Simulation summary

[VASP (PBEsol)] Na-doped CuGaSe2 (10^16 cm⁻³) grown at 950 °C with an anion share of 1 and a Cu share of 1: supersaturation = -1.02 eV
[HSE06 defect and phase energies in mass-action equilibrium] crystal of GaSe with phosphorus doping of 10^20.7 per cm³, thermally annealed at 500 °C following 500 °C growth at anion share 1 under hydrogen at 10^0 bar: supersaturation = 0.493 eV
[VASP (PBEsol with hybrid band edges)] Mg-doped CuAlO2 (10^17.5 cm⁻³) grown at 1100 °C with an anion share of 0.5 and a Cu share of 1: supersaturation = -1.14 eV
[VASP (PBEsol)] WS2 with 30% MoS2, doped with 10^20.56 cm⁻³ Nb, grown at 900 °C with anion share 1 and 10^−4 bar of hydrogen, annealed at 550 °C (remark: hydrogen from H2 or its compound with the anion, whichever gives it the lower chemical potential): supersaturation = -0.127 eV